Calculated properties

DFT (r2SCAN) gives interstitial Os in diamond cubic Si [Fd-3m] (in its lowest form at each charge) a lowest principal value of the force dipole tensor at defect charge q = +1, Fermi level at the top of the valence band (positive when it dilates the crystal) of 0.2 eV, an intermediate principal component of the defect elastic dipole in charge state +1, Fermi energy at the valence-band maximum, positive for a defect that expands the host of 0.2 eV and a maximum principal elastic dipole, charge +1, E_F − E_VBM = 0 (positive for expansion) of 2.6 eV. HSEsol predicts that the Cu-vacancy pair (Cu_Zn–V_O) in wurtzite zinc oxide [P6₃mc, #186] (ground-state configuration in each charge state) (remark: not checked against measurements) has a lowest principal value of the force dipole tensor at defect charge q = +2, Fermi level at the top of the valence band (positive when it dilates the crystal) of 8.4 eV, an intermediate principal component of the defect elastic dipole in charge state +2, Fermi energy at the valence-band maximum, positive for a defect that expands the host of 14.1 eV and a maximum principal elastic dipole, charge +2, E_F − E_VBM = 0 (positive for expansion) of 15.9 eV. DFT (r2SCAN) predicts that the Ge-vacancy pair (Ge_Ga–V_Ga) in beta-gallium oxide [C2/m, #12] (ground-state configuration in each charge state) (remark: not checked against measurements) has a lowest principal value of the force dipole tensor at defect charge q = -2, Fermi level at the top of the valence band (positive when it dilates the crystal) of -13.2 eV, an intermediate principal component of the defect elastic dipole in charge state -2, Fermi energy at the valence-band maximum, positive for a defect that expands the host of 3.4 eV and a maximum principal elastic dipole, charge -2, E_F − E_VBM = 0 (positive for expansion) of 7.2 eV. DD-r²SCAN gives F on O's site next to a vacancy of O in monoclinic ZrO2 [P21/c] (in its lowest form at each charge) (remark: not checked against measurements) a lowest principal value of the force dipole tensor at defect charge q = -1, Fermi level at the top of the valence band (positive when it dilates the crystal) of -1.3 eV, an intermediate principal component of the defect elastic dipole in charge state -1, Fermi energy at the valence-band maximum, positive for a defect that expands the host of 0.9 eV and a maximum principal elastic dipole, charge -1, E_F − E_VBM = 0 (positive for expansion) of 9.0 eV. hybrid DFT (HSE06) predicts that a vacancy of Si next to interstitial Li in α-quartz SiO2 [P3221] (in its lowest form at each charge) (remark: the supercell may bias an open shell's anisotropy; not checked against measurements) has a lowest principal value of the force dipole tensor at defect charge q = -2, Fermi level at the top of the valence band (positive when it dilates the crystal) of -7.0 eV, an intermediate principal component of the defect elastic dipole in charge state -2, Fermi energy at the valence-band maximum, positive for a defect that expands the host of 3.0 eV and a maximum principal elastic dipole, charge -2, E_F − E_VBM = 0 (positive for expansion) of 11.1 eV. hybrid DFT (HSE06) gives the N-vacancy pair (N_As–V_As) in cubic gallium arsenide (ground-state configuration in each charge state) a lowest principal value of the force dipole tensor at defect charge q = +3, Fermi level at the top of the valence band (positive when it dilates the crystal) of -4.6 eV, an intermediate principal component of the defect elastic dipole in charge state +3, Fermi energy at the valence-band maximum, positive for a defect that expands the host of -3.3 eV and a maximum principal elastic dipole, charge +3, E_F − E_VBM = 0 (positive for expansion) of 1.9 eV. hybrid DFT (HSE06) gives the C-P pair (C_Si–P_Si) in beta-silicon nitride (ground-state configuration in each charge state) (remark: the supercell may bias an open shell's anisotropy; not checked against measurements) a lowest eigenvalue of the elastic dipole tensor in charge state 0 (positive for lattice expansion) of -19.4 eV, a middle principal value of the elastic dipole tensor P_ij at q = 0 (positive = expands the crystal) of -15.8 eV and an elastic dipole tensor, max. principal value (q = 0, > 0 for expansion) of 0.4 eV. hybrid DFT (HSE06) predicts that the C-vacancy pair (C_O–V_O) in alpha-alumina (in the lowest-energy configuration along its migration path) (remark: a rival form or path lies close; not checked against measurements) has a lowest principal value of the force dipole tensor at defect charge q = -2, Fermi level at the top of the valence band (positive when it dilates the crystal) of 4.9 eV, an intermediate principal component of the defect elastic dipole in charge state -2, Fermi energy at the valence-band maximum, positive for a defect that expands the host of 21.5 eV and a maximum principal elastic dipole, charge -2, E_F − E_VBM = 0 (positive for expansion) of 24.0 eV. DD-r²SCAN gives a P substitutional on S (P_S) in zinc-blende ZnS (ground-state configuration in each charge state) (remark: not checked against measurements) a lowest principal value of the force dipole tensor at defect charge q = +1, Fermi level at the top of the valence band (positive when it dilates the crystal) of 2.8 eV, an intermediate principal component of the defect elastic dipole in charge state +1, Fermi energy at the valence-band maximum, positive for a defect that expands the host of 10.4 eV and a maximum principal elastic dipole, charge +1, E_F − E_VBM = 0 (positive for expansion) of 12.7 eV. DD-r²SCAN predicts that an Ag substitutional on Hf (Ag_Hf) in monoclinic HZO [Pc, #7] (ordered phase of the alloy, minimum-energy defect configuration at each q) (remark: not checked against measurements) has a lowest principal value of the force dipole tensor at defect charge q = -3, Fermi level at the top of the valence band (positive when it dilates the crystal) of 11.3 eV, an intermediate principal component of the defect elastic dipole in charge state -3, Fermi energy at the valence-band maximum, positive for a defect that expands the host of 21.2 eV and a maximum principal elastic dipole, charge -3, E_F − E_VBM = 0 (positive for expansion) of 23.8 eV. DFT (r2SCAN) predicts that N on Si's site in α-MoSi2 [I4/mmm] (remark: not checked against measurements) has an algebraically smallest eigenvalue of P_ij, the elastic dipole tensor (positive if the crystal expands) of -9.3 eV, a middle principal value of the elastic dipole tensor P_ij (positive = expands the crystal) of -9.3 eV and a largest eigenvalue of the defect force-dipole tensor (positive when the defect expands the lattice) of 14.0 eV. DD-r²SCAN predicts that a Sn substitutional on In (Sn_In) in monoclinic IGZO [P2/m, #10] (ordered cation arrangement, most stable geometry at each charge q) (remark: not checked against measurements) has a lowest principal value of the force dipole tensor at defect charge q = +1, Fermi level at the top of the valence band (positive when it dilates the crystal) of -4.1 eV, an intermediate principal component of the defect elastic dipole in charge state +1, Fermi energy at the valence-band maximum, positive for a defect that expands the host of -2.4 eV and a maximum principal elastic dipole, charge +1, E_F − E_VBM = 0 (positive for expansion) of 3.8 eV. DD-r²SCAN predicts that B on Si's site next to P on Si's site in 4H-SiC [P63mc] (in its lowest form at each charge) (remark: not checked against measurements) has a lowest eigenvalue of the elastic dipole tensor in charge state 0 (positive for lattice expansion) of -13.5 eV, a middle principal value of the elastic dipole tensor P_ij at q = 0 (positive = expands the crystal) of -13.1 eV and an elastic dipole tensor, max. principal value (q = 0, > 0 for expansion) of -12.3 eV. hybrid DFT (HSE06) gives a Si substitutional on Y (Si_Y) in C-type yttrium oxide (ground-state configuration in each charge state) (remark: not checked against measurements) a lowest principal value of the force dipole tensor at defect charge q = -1, Fermi level at the top of the valence band (positive when it dilates the crystal) of -7.0 eV, an intermediate principal component of the defect elastic dipole in charge state -1, Fermi energy at the valence-band maximum, positive for a defect that expands the host of -3.8 eV and a maximum principal elastic dipole, charge -1, E_F − E_VBM = 0 (positive for expansion) of 10.4 eV. hybrid DFT (HSE06) predicts that a Ti substitutional on Al (Ti_Al) in 2H-aluminum nitride (ground-state configuration in each charge state) (remark: not checked against measurements) has a lowest eigenvalue of the elastic dipole tensor in charge state 0 (positive for lattice expansion) of 3.4 eV, a middle principal value of the elastic dipole tensor P_ij at q = 0 (positive = expands the crystal) of 7.2 eV and an elastic dipole tensor, max. principal value (q = 0, > 0 for expansion) of 9.1 eV. hybrid DFT (HSE06) gives an interstitial K atom (Kᵢ) in hexagonal lanthanum oxide (in the lowest-energy configuration along its migration path) (remark: not checked against measurements) a lowest principal value of the force dipole tensor at defect charge q = +1, Fermi level at the top of the valence band (positive when it dilates the crystal) of 8.1 eV, an intermediate principal component of the defect elastic dipole in charge state +1, Fermi energy at the valence-band maximum, positive for a defect that expands the host of 13.6 eV and a maximum principal elastic dipole, charge +1, E_F − E_VBM = 0 (positive for expansion) of 13.6 eV.